According to rVV10, C6H2B2Cl2S4 (P-1) has an energy of formation of -0.32 eV/atom.
According to MACE-MPA-0 (machine-learned potential), cubic YO2 (#225) has an energy of formation of -2.86 eV/atom.
According to PET-OMat-S (machine-learned potential), orthorhombic In2CuSb (#38) has an energy of formation of 0.04 eV/atom.
According to WC, monoclinic Cu2Ge2PBi3 (#5) (remark: doubtful: it includes the strain energy of another functional's geometry) has an energy of formation of 0.25 eV/atom.